Zr4NbGa3 (I4/mcm), tantalum dopant on a zirconium site, doped with 12.5% tantalum | hybrid DFT (HSE06) | DOS near EF (about ±0.4 eV): 0.679 states/eV per atom
RaPo3 (P4/mbm) | DFT (PBEsol) | me*: 0.15 m_0
La3AlN (R-3m), sulfur dopant on a nitrogen site, on 1 of 7 sublattice sites | MACE-MPA-0 (machine-learned potential) | substitution energy: 0.1 eV
Au3Cu (Pm-3m), Al substituting for Cu, 1 in 8 | DFT (PBEsol) | DOS near EF (about ±0.4 eV): 0.305 states/eV per atom
ZrTiSn (I4/mmm), (100) surface, 7.9 Å film | hybrid DFT (HSE06) (remark: doubtful) | magnetic moment: 0.5 μB/atom
CaNi4Ge6 (I-42m), (001) face, thickness t = 13.1 Å | BLYP | WF: 4.0 eV
1T-VS2 | r2SCAN+D3(BJ) | DOS near EF (about ±0.4 eV): 0.575 states/eV per atom | degree of spin polarisation around EF: 66.52 % | highest spin magnetic moment among all atomic sites: 1.159 μ_B
LaY5N6 (C2/m), hafnium dopant on an yttrium site (site 2 of 3), on 1 of 20 sublattice sites | PET-MAD-S 1.6 (machine-learned potential) | substitution energy: -0.3 eV
Zr6AlO (R-3), (11-20) face, thickness t = 8.4 Å | DFT (PBEsol) | WF: 3.6 eV
Pd6Ge2S (P31m), neutral palladium vacancy (4-fold site), calculated in a cell of 27 atoms | HISS | DOS near EF (about ±0.4 eV): 0.300 states/eV per atom
V5BGe3 (P63/mcm), Ti substituting for V (8-fold site), 1 in 20 | DFT (r2SCAN) | DOS near EF (about ±0.4 eV): 0.655 states/eV per atom
In5Al3P8 (Cm), arsenic dopant on a phosphorus site (site 1 of 8), on 1 of 16 sublattice sites | DD-r2SCANH | calculated widest gap in the density of states around EF: 2.100 eV | calculated gap between the highest occupied and lowest unoccupied levels: 2.100 eV
Ca2PtZn3Ga4 (P-4m2), Sr substituting for Ca, 1 in 8 | DFT (r2SCAN) | substitution energy: 0.0 eV
MgPd2Sb (Fm-3m), (110) face, thickness t = 9.1 Å | hybrid DFT (HSE06) (remark: doubtful: it includes the strain energy of another functional's geometry) | surface energy σ: 0.8 J/m^2
Sc5Si3 (P63/mcm), tungsten dopant on a scandium site (15-fold site), on 1 of 30 sublattice sites | hybrid DFT (HSE06) | substitution energy: 2.1 eV
InGaBP3 (Cm), neutral indium vacancy, calculated in a cell of 36 atoms | DFT (r2SCAN) | average displacement of first-nearest-neighbor atoms away from the defect site: -0.276 Å | maximum displacement of a host atom from its unrelaxed position: 0.546 Å